{"formula": "monoclinic S1 Se1 Te2 Zr2", "sg": "Cm", "xc": "HSE06+D3(BJ)", "remark": "doubtful: it includes the strain energy of another functional's geometry", "ΔH_mix relative to Zr2SSe3 (Cm) and Zr2STe3 (Cm) [meV per atom]": -1.782}